DFT results

Q: What does HSE06 on r²SCAN geometries give for an In atom (bonded to 5 O; to 6 O without the defect; 1.98 Å from the defect) at an O vacancy with one H 4.3 Å away (charge -1; as H on metal; the missing O was bonded to 2 In and 1 Ga; the metals nearest to the vacant site are In at 1.8 Å, In at 2.0 Å, In at 2.2 Å, In at 2.3 Å and In at 3.8 Å) in amorphous In-Ga oxide (In:Ga = 2:1) (remark: such values missed their lab check, which had only other elements; a learned potential made the glass; it may ionize in a larger cell; metals trap two of the electrons, and in HSE06 such forms are almost never as stable as charge +1)?
A: The quadrupole coupling C_Q of ¹¹⁵In is -162 MHz.